DFT results

r2SCAN meta-GGA predicts that the (11-20) surface plane of InYSe3 (space group #161) (3.5 Å film) has an EA of 3.69 eV.
BLYP predicts that the (001) surface plane of ZnCdGe2O6 (space group #15) (10.6 Å film) has an EA of 5.21 eV.
r2SCAN meta-GGA predicts that the (100) surface of Ba4SbTe2Br (space group I4/mmm) (13.8 Å film) has an EA of 2.35 eV.
r2SCAN+rVV10 gives the (11-20) surface plane of SrSbAsO6 (space group #149) (7.7 Å film) an EA of 4.58 eV.
r2SCAN meta-GGA gives the (110) surface plane of ZnCdTe2 (space group #26) (11.5 Å film) an EA of 3.63 eV.
r2SCAN meta-GGA gives the (100) surface plane of TaZrN3 (space group #62) (11.4 Å film) an EA of 5.05 eV.
r2SCAN meta-GGA predicts that a (001) surface slab of HfIn2O5 (about 11 Å thick (on the ordered crystal's own axes), with Sc for the outermost In) has an EA of 2.03 eV.
r2SCAN meta-GGA predicts that the (010) surface plane of Zn4MgSe4Te (space group #44) (8.2 Å film) has an EA of 3.52 eV.
HSE06 hybrid DFT predicts that the (110) surface plane of Sn3Pb3SeTe5 (space group #10) (11.6 Å film) has an EA of 3.93 eV.
r2SCAN meta-GGA gives the (100) surface of KP (space group P212121) (15.0 Å film) an EA of 2.40 eV.
HSE06 hybrid DFT predicts that the (11-20) surface plane of HgSnS2 (space group #166) (3.6 Å film) has an EA of 3.23 eV.
HSE06 hybrid DFT gives the (100) surface plane of Zn2BeMgO4 (space group #121) (8.8 Å film) an EA of 5.02 eV.
r2SCAN meta-GGA gives a sheet of InSbGeTe4 (space group R3m) (2 layers) (remark: doubtful) an EA of 5.35 eV.
r2SCAN meta-GGA predicts that the (11-20) surface plane of RbBS2 (space group #167) (7.9 Å film) has an EA of 1.06 eV.
HSE06 hybrid DFT gives the (100) surface plane of InCd2CuS4 (space group #121) (11.3 Å film) an EA of 3.75 eV.
N12-SX gives the (11-20) surface plane of HgSbP (space group #156) (5.8 Å film) (remark: doubtful: this k-mesh is coarse for a metal) an EA of 3.48 eV.